{"formula": "amorphous carbon-doped silicon oxide (SiCOH) with a methyl/Si molar ratio of unity (represented by Si22C22O33H66)", "case": "reaction Si-CH3 + HBr → Si-Br + CH4 of one molecule with one Si-CH3 bond, attack on Si bonded to 2 O and 2 C, cleaving one 1.85 Å bond to C that carries 3 H and 1 Si, at 111°, 111° and 112° to that bond, site chosen for low product energy", "xc": "r2SCAN+rVV10", "remark": "this method missed its lab check on reaction energies; the glass is a bond-switching model", "net reaction energy (zero at infinitely separated molecule and glass, byproduct evolved as free gas, exothermic negative) [eV]": -1.20}
{"formula": "surface formed by adsorbing HCl on bare rutile GeO2(110) at an areal density of 3.7 nm⁻²", "case": "A = 1.07 nm² per surface cell", "xc": "r2SCAN+rVV10", "remark": "sensitive to the slab's thickness", "number of back bonds broken in the simulation cell": 0}
{"formula": "silicon on the carbon site near the interface of nitrided SiO2 on 4H-SiC(11-20)", "case": "3.8 Å inside the 4H-SiC as measured from interface 2, site with 4 bonds to Si", "xc": "TASK", "remark": "one site in one model; one charge is only metastable; the same calculation in HSE06 missed its lab check", "(+2/+1) charge transition level above the VBM of 4H-SiC [eV]": -0.54}
{"formula": "monoclinic hafnia", "case": "Rh dopant on a Hf site, charge -2, spin 1/2, about C1 symmetry, nucleus: O with 2 Hf at 2.00 to 2.09 Å and 1 Rh at 2.12 Å, 2.12 Å from the atom with the most spin", "xc": "r2SCAN on HSE06 geometries", "remark": "in a test radical the isotropic part was over 25% off the all-electron value", "isotropic hyperfine parameter a for ¹⁷O [MHz]": -20.4, "anisotropic ¹⁷O hyperfine coupling constant b (A∥ = a + 2b) [MHz]": -2.00}
{"formula": "Co_Zr in free-standing monolayer 1T-ZrS2", "xc": "HSE06 hybrid DFT", "remark": "such values missed their lab check", "(+/0) thermodynamic transition level above the valence band edge [eV]": 0.25, "(+/0) thermodynamic transition level below the conduction band edge [eV]": 1.81, "ε(+1/0) vs. vacuum [eV]": -6.86}
{"formula": "InF3(01-12)", "case": "ligand transfer F* + HBr → Br* + HF, which hands Br to a top In atom (originally bonded to 6 F), 1.17 nm² cell", "xc": "RPBE//r2SCAN+rVV10", "remark": "r2SCAN+rVV10 missed its lab check on barriers", "activation energy from the adsorbed state [eV]": 0.07, "transition-state energy relative to the separated reactants [eV]": 0.19, "barrier for the reverse step, starting from the adsorbed products [eV]": 0.86}
{"formula": "wurtzite AlN co-doped with Zn (16.7% of cation sites) and Hf (16.7% of cation sites)", "case": "(0001) film, ε_xx = ε_yy = +3%, single SQS cell (Al32Zn8Hf8N48)", "xc": "r2SCAN+rVV10", "σ_∥ (mean in-plane stress, tensile positive) [GPa]": 9.2}
{"formula": "restructured model of amorphous Si3N4 containing NH2 and NH", "case": "one impact of a neutral 5 eV H atom, incident along the normal, aimed at a point 0.1 Å from the highest Si atom, on a line that passes 0.60 Å from H 0.7 Å above the top and 0.66 Å from N at the top, slab at 0 K", "xc": "PBEsol on r2SCAN geometries", "remark": "not checked against measurements; a longer run might end differently; one trajectory, not a mean; a learned potential made the glass; too near zero to tell its sign", "ΔE_final of the relaxed H-holding slab and everything that left it, at rest, relative to the untouched slab plus free H [eV]": 0.01}